Simulation summary

Formula; Symmetry; Theory; ΔHf [eV/atom]
tetragonal AlNbZr2; No. 131; r2SCAN meta-GGA; -0.19
monoclinic In4KS5; No. 12; r2SCAN meta-GGA; -0.85